Calculated properties

Task: estimate the r2SCAN result for Al5N3As2 (Cm, no. 8).
Answer: mean first-shell distance at the Al site 1.962 Å

Q: What does r2SCAN give for Ni2Cu4Al7Sn (Pm, no. 6)?
A: The mean first-shell distance at the Al site is 2.568 Å.

Task: estimate the r2SCAN result for Ta2NbW2Al4 (C2/m, no. 12).
Answer: mean first-shell distance at the Al site 2.888 Å

Task: estimate the r2SCAN result for Sr2IrAl2 (C2/m, no. 12).
Answer: mean first-shell distance at the Al site 2.572 Å

Task: estimate the r2SCAN result for Al4PAsBiSb (Pm, no. 6).
Answer: mean first-shell distance at the Al site 2.553 Å